Formula; Symmetry; Method; Result
PbSn5O6; P4mm; rev-vdW-DF2; directionally averaged hole effective mass (harmonic mean) 1.818 m_e
LiBaBi; P-62m; DFT (PBE); "directionally averaged hole effective mass (harmonic mean) 0.143 m_e; shear modulus (VRH average) 15.57 GPa; isotropic Young's modulus in the Voigt–Reuss–Hill (VRH) scheme 38.98 GPa; C11 38.33 GPa; C12 16.77 GPa"